Calculated properties

- Ge7 Ti10 (P-31m): r2SCAN density of states within about 0.4 eV of the Fermi energy 0.688 states/eV per atom
- S2 Zr5 (C2/c): r2SCAN density of states within about 0.4 eV of the Fermi energy 0.642 states/eV per atom
- Si8 Ta2 Ti3 Zr3 (Pm), neutral titanium-site vacancy (V_Ti) (site 3 of 3), periodic cell with 32 atoms: HSE03 density of states within about 0.4 eV of the Fermi energy 0.361 states/eV per atom
- Nb1 Ru3 Ta1 Ti1 (P4mm), substitutional manganese impurity at the tantalum site (Mn_Ta), 1/4 substitution: r2SCAN density of states within about 0.4 eV of the Fermi energy 0.644 states/eV per atom, spin polarisation of the electronic states near the Fermi level 10.07 %, net spin magnetization integrated over the cell 5.697 μ_B, largest single-site spin moment (m_max) 4.067 μ_B
- B4 In1 Sb5 (Cm), neutral boron-site vacancy (V_B) (site 1 of 2), periodic cell with 30 atoms: rMS-RPBEl density of states within about 0.4 eV of the Fermi energy 0.163 states/eV per atom
- Ta2GaC MAX phase (P6_3/mmc), substitutional cobalt impurity at the tantalum site (Co_Ta), 1/16 substitution: r²SCAN+rVV10 density of states within about 0.4 eV of the Fermi energy 0.366 states/eV per atom
- Fe2 Pd5 Pt5 (C2/m), substitutional zinc impurity at the palladium site (Zn_Pd) (next to 2 Fe, 4 Pd and 6 Pt), 1/15 substitution: LDA density of states within about 0.4 eV of the Fermi energy 0.956 states/eV per atom, spin polarisation of the electronic states near the Fermi level -13.56 %, net spin magnetization integrated over the cell 25.51 μ_B, largest single-site spin moment (m_max) 3.200 μ_B
- Hf2Zr2CN3 (R-3m), neutral Hf vacancy, 32-atom cell: LDA density of states within about 0.4 eV of the Fermi energy 0.235 states/eV per atom